## oxygen vacancy (V_O) in amorphous indium scandium oxide with In:Sc = 5:1, avg. over sites
DFT (r2SCAN) results
remark: a learned potential made the glass; not checked against measurements
lowest single-hop barrier, charge +2, vacancy moving: 0.60 eV

## α-cristobalite SiO2(101) with 2.4 OSiMe3 and 2.4 OH per nm², N atom (in a molecule with no bond to the surface; bonded to H and 2 C) of intact adsorbed imidazole, coverage 0.61 per nm²
r2SCAN ΔSCF on r2SCAN+rVV10 geometries results
remark: its lab check passed, but had no case like this; one of several forms of this termination
N 1s binding energy (referenced to the vacuum level of the adsorbate-free surface, calibrated to one measured line): 406.00 eV

## C on Si's site near the interface of SiO2 on 4H-SiC(1-100), 1.3 Å into the 4H-SiC from interface 2, at a site bonded to 3 C + 1 O
TASK results
remark: one site in one model; includes a wider rearrangement of the stack; its rebonding leaves an atom further out short of a bond; the same calculation in HSE06 missed its lab check
effective correlation energy U (negative for negative-U behavior), charge state +1: 1.61 eV

## GaF3(01-12), fivefold site, ligand transfer F* + SiHCl(CH3)2 → H* + SiFCl(CH3)2, which hands H to a top Ga atom (originally bonded to 5 F), surface area of 2.01 nm² per cell
r2SCAN+rVV10 results
remark: this method missed its lab check on barriers; a lower path may exist
activation energy from the adsorbed state: 0.83 eV
transition-state energy vs. reactants at infinite separation: -0.38 eV
reverse reaction barrier with the products still adsorbed: 0.62 eV

## gaseous AlMe2(NEt2), name: (diethylamido)dimethylaluminium
binary-encounter-Bethe (BEB) theory on G0W0 levels//ωB97X-D3(BJ) results
remark: not checked against measurements
total electron-impact ionization cross section Q_ion(70 eV): 24.3 Å²
total electron-impact ionization cross section Q_ion(100 eV): 23.4 Å²
total electron-impact ionization cross section Q_ion(200 eV): 18.2 Å²
total electron-impact ionization cross section Q_ion(500 eV): 10.5 Å²
total electron-impact ionization cross section Q_ion(1000 eV): 6.30 Å²

## Ge(100)(2×1)-H (one H atop each dimer atom) with 6.3 Cl per nm² substituted for H, reaction H(surface) + HCl(g) → Cl(surface) + H2(g), surface area of 1.28 nm² per cell
HSE06//r2SCAN+rVV10 results
remark: r2SCAN+rVV10 missed its lab check on metals
avg. reaction energy, zero to current coverage: -0.42 eV
average reaction energy from 4.7 per nm² to this coverage: -0.33 eV

## HfO2 (P42/nmc), interstitial Ti, with the pure elements as reservoirs
hybrid DFT (HSE06) results
remark: a lower state may be missing; a hybrid suits this metal reservoir poorly; not checked against measurements
defect formation energy E^f for a mid-gap Fermi level: -0.42 eV

## bond scission H2O* → OH* + H* on Mo(110) bearing 1.1 coadsorbed toluene per nm², in-plane cell area 1.75 nm²
harmonic transition-state theory on r2SCAN+rVV10//rev-vdW-DF2 results
remark: the same calculation in rev-vdW-DF2 missed its lab check on clean surfaces' barriers
log10 of the rate constant of the forward reaction in s⁻¹ at 200 °C: 9.9
log10 of the rate constant of the forward reaction in s⁻¹ at 300 °C: 10.3
log10 of the rate constant of the forward reaction in s⁻¹ at 400 °C: 10.6
log10 of the site-normalized backward rate constant in s⁻¹ at unit coverages, 300 °C: -3.3

## non-crystalline In–Ga–Zn oxide with [In]:[Ga]:[Zn] = 1:4:1, O atom (bonded to 1 In and 2 Ga at 1.85 to 2.08 Å), melt-quench model no. 3, without defects
r2SCAN with semicore states results
remark: such values missed their lab check; a learned potential made the glass
C_Q (e²qQ/h) of ¹⁷O: 4.16 MHz

## 4H-SiC, C_Si-Si_C complex, 4H polytype, charge +1, spin 1/2, on the hexagonal site of C and the quasi-cubic site of Si, about Cs symmetry, nucleus: Si with 3 C at 1.85 to 1.87 Å and 1 Si at 2.26 Å, 2.26 Å from the atom with the most spin, mean of 2 alike
hybrid DFT (HSE06) results
remark: the isotropic part lacks core polarization
weakest principal silicon-29 hyperfine coupling: 9.35 MHz
²⁹Si hyperfine parameter A2 (principal values ordered by magnitude): 10.9 MHz
²⁹Si A-tensor eigenvalue of greatest magnitude: -41.3 MHz

## gas-phase dissociation YCp2(SH)⁻ → YCp2⁻ + SH
ωB97M-V//ωB97X-D3(BJ) results
remark: not checked against measurements; spin-contaminated
dissociation energy at 0 K: 4.36 eV

## perovskite SrTiO3:Pb (6 Pb_Sr per 8 f.u.), P4mm, one SQS, σij = 0
HSE06 on r2SCAN+rVV10 geometries results
remark: not checked against measurements
theoretical band gap Eg: 2.86 eV

## bare WC(0001), ending in W, ordered monolayer of the phosphonic acid C8H19O3P (R-PO(OH)2 → RPO3H* + ½ H2, R = octyl), coverage 3.42 molecules nm⁻², 1 per surface cell
BEEF-vdW on rev-vdW-DF2 geometries results
remark: not checked against measurements
energy change per molecule on reaction of the gas with the uncoated surface (negative if energy is released): -2.63 eV
work function of the surface without the monolayer: 5.09 eV

## NbN (P-6m2), gallium diffusion by exchange with a vacancy, on the N sublattice, in a pair with one N vacancy
DFT (r2SCAN) results
QB(Ga, TS) from Bader charge analysis: -0.78 e
local magnetic moment on Ga in the transition state: 0 μB
relaxation volume at the saddle point: 14.8 Å^3
minimum Ga-Nb distance at the transition state: 2.33 Å
minimum Ga-N distance at the transition state: 2.95 Å

## H_O (one H on an O site) in amorphous SnO2, n-type limit (EF at the CBM), references ½O2 and ½H2
HISS results
remark: a learned potential made the glass; not checked against measurements; some of its traps are shallow in r2SCAN, and may ionise in a larger cell; at some sites another trap is over 1 eV lower
SD of E_form over sites (charge state -1): 0.96 eV

## a-C:H with 36 at.% H (modeled as C96H54), reaction C=C + HCl → C(Cl)-CH of one molecule with one C=C bond, at one 1.37 Å bond picked for a low product, with the attacked C bonded to 1 H and 2 C, and the double bond's other C to 3 C at angles of 108° and 127° to the bond
PBE0-D3(BJ) on r2SCAN+rVV10 geometries results
remark: the glass is a bond-switching model; the molecule is no longer intact at the start
theoretical Eg (supercell, Γ, pre-reaction complex): 2.37 eV